## gallium bismuth oxide (GaBiO4) (Cmmm, no. 65)
SevenNet-l3i5 (machine-learned potential) results
cell volume per atom: 12 Å3/atom

## HgSeTe3Zn3 (R3m, no. 160)
PET-MAD-S 1.6 (machine-learned potential) results
remark: without LO-TO splitting
maximum zone-center phonon frequency (no LO-TO splitting): 211 cm⁻¹